First-principles data

[DD-RSH-CAM] GeAsSe in #52, Bᵢ: r_min(B–Se), charge state q = +3 = 2.08 Å, r_min(B–Ge), charge state q = -1 = 2.08 Å